MgRhSb (F-43m), (110) surface, 6.6 Å film
functional: r²SCAN
mean distance to the nearest neighbour: 2.608 Å
distance between the film's outermost nuclei: 4.357 Å
shortest distance between two atoms: 2.560 Å

MgHg2Te3(010) surface (Cc), 6.9 Å thick layer
functional: HSE
mean distance to the nearest neighbour: 2.768 Å
distance between the film's outermost nuclei: 5.005 Å
shortest distance between two atoms: 2.749 Å

SbSe (C2/m), two-dimensional structure, 3 layers thick
functional: r2SCAN+D3(BJ)
mean distance to the nearest neighbour: 2.660 Å
height between the outermost atoms: 18.09 Å
mean spacing of the layers: 7.087 Å

SrPdCuGe2 (I-4m2), (100) surface, 4.3 Å film
functional: r²SCAN
mean distance to the nearest neighbour: 2.546 Å
distance between the film's outermost nuclei: 2.874 Å
shortest distance between two atoms: 2.453 Å

GaAl2PSb2(100) surface (Imm2), 6.3 Å thick layer
functional: HSE
mean distance to the nearest neighbour: 2.455 Å
distance between the film's outermost nuclei: 4.798 Å
shortest distance between two atoms: 2.318 Å

In2GaTe3 (I4/mmm), (100) surface, 6.4 Å film
functional: r²SCAN
mean distance to the nearest neighbour: 2.845 Å
distance between the film's outermost nuclei: 4.577 Å
shortest distance between two atoms: 2.608 Å

MoB(100) surface (I4_1/amd), 6.2 Å thick layer
functional: r²SCAN
mean distance to the nearest neighbour: 2.035 Å
distance between the film's outermost nuclei: 4.604 Å
shortest distance between two atoms: 1.793 Å

ScTiSi(001) surface (P4/nmm), 7.2 Å thick layer
functional: r²SCAN
mean distance to the nearest neighbour: 2.738 Å
distance between the film's outermost nuclei: 4.844 Å
shortest distance between two atoms: 2.707 Å